Calculated properties

tetragonal CoGa5Ti (P4/mmm) | r²SCAN | volume 15 Å³ per atom
GaAs: GaAs with 3 As added, in charge state −1, structure a0e6c9 | PBEsol | energy from the start -0.26 eV